Calculated properties

According to rev-vdW-DF2, an ordered monolayer of the alcohol C4H10O (R-OH → RO* + H*, R = butyl, H* on a surface anion) on bare rutile GeO₂(110) (2.8 molecules per square nanometre, with 1 in the computational cell) (remark: not checked against measurements; sensitive to the slab's thickness) has a reaction energy per molecule relative to the uncoated surface and gas-phase molecules (negative = favorable) of -1.80 eV and a grafting energy per unit area from the vapour onto the ungrafted surface (negative = favourable) of -5.1 eV/nm².